Calculated properties

[HSE06] HfSiO4 [I41/amd], interstitial Pt (remark: a lower state may be missing; a charge may not be stable; this method missed its lab check on levels): no-phonon line energy for electron trapping by the defect in charge state +1 = 4.20 eV, dFC (electron capture, initial charge state +1) = 1.66 eV, ⟨ħω⟩ (e⁻ capture, initial q = +1) = 63 meV, lower-bound Huang-Rhys factor for capture of an electron by the defect with charge +1 = 26.3, classical barrier for electron capture by multiphonon emission at a center of charge +1 = 0.97 eV, peak photon energy emitted if electron capture by the +1 charge state is radiative = 2.54 eV
[HISS] α-Al2O3 [R-3c], Ge on Al's site next to a vacancy of O, net spin 0 μB at charge +3 and 1 μB at charge +2, in a metastable form at charge +3 (remark: one charge is never the lowest (negative U); the pair isn't bound at some charges; such values missed their lab check): E(q = +3, Req of q = +2) − E(q = +3, Req of q = +3) = 1.85 eV, Huang–Rhys factor for lattice relaxation after the charge-state change +2 → +3, evaluated in charge state +3 = 40, effective harmonic phonon energy of the q = +3 potential energy curve in the +3/+2 configuration coordinate diagram = 40 meV, E(q = +2, Req of q = +3) − E(q = +2, Req of q = +2) = 1.89 eV, Huang–Rhys factor for lattice relaxation after the charge-state change +3 → +2, evaluated in charge state +2 = 41, effective harmonic phonon energy of the q = +2 potential energy curve in the +3/+2 configuration coordinate diagram = 40 meV
[PBEsol] (Sr, Zr) co-doped layered hexagonal AlN with 4.17% Sr and 4.17% Zr on the cation sites, layers held flat, stress-free, one quasi-random Al44Sr2Zr2N48 cell (remark: not checked against measurements): cell length a = 3.358 angstrom, c-axis length = 4.243 angstrom
[r²SCAN+rVV10] clean, 2×1-reconstructed (001) face of silicon, band of the Ge-H stretch of GeH2 bonded to Ge (one mode per cell) at the reacting site after the step Ge2H6(g) → Ge2H5* + H* (at the two atoms of one dimer (bare Ge and bare Ge)), 2.4 nm² cell (remark: the product may have lower forms): harm. freq. = 2062 cm-1, anharmonic frequency (Morse estimate) = 1967 cm-1, ω_harm (D in place of H) = 1467 cm-1
[r²SCAN+rVV10] Al0.75Sc0.25N in the flat-layer P6_3/mmc-type hexagonal structure (planarity imposed), cation sites 6.25% occupied by Zr and 2.08% vacant for charge neutrality, clamped to the wurtzite phase's (0001) plane at -1% biaxial strain, one quasi-random Al32Sc12Zr3N48 cell: mean net Bader charge of Al = 2.52 e, mean net Bader charge of Sc = 1.85 e, mean net Bader charge of Zr = 2.30 e, mean net Bader charge of N = -2.28 e
[rev-vdW-DF2//r²SCAN+rVV10] mono-F-terminated Ge(111), one F per top-layer Ge, etch step (*Ge)3GeF + H2O(g) → (*Ge)2GeF(OH) + *GeH (H2O breaking the Ge-Ge back bond), 1.25 nm² cell (remark: not checked against measurements): E_ads of the reactant prior to reaction (more negative = stronger binding) = -0.46 eV, reaction energy from the separated reactants to the product = 0.58 eV
[DD-PBE0 on HSE06 geometries] zinc-blende GaP, oxygen-on-phosphorus substitution neighboring a silicon-on-gallium substitution, charge -1, spin 1/2, about C1 symmetry (remark: this charge is never the stable one): N↑ − N↓ summed over all Ga atoms = 0.58 electrons, N↑ − N↓ summed over all O atoms = 0.03 electrons, N↑ − N↓ summed over all P atoms = 0.38 electrons, N↑ − N↓ summed over all Si atoms = 0.01 electrons
[B3LYP-D4/C-PCM] third intermediate in the aqueous cleavage of the Si-N bond of Si(OSiH3)2(NH2)-NHSiH3 (a cluster model of silicon oxynitride) by HF2⁻ with NH4⁺, 3 further explicit waters, etchant at 1 mol/L, its parts already together, associative path; at this point: adduct: r(Si–N_leaving) = 1.957 angstrom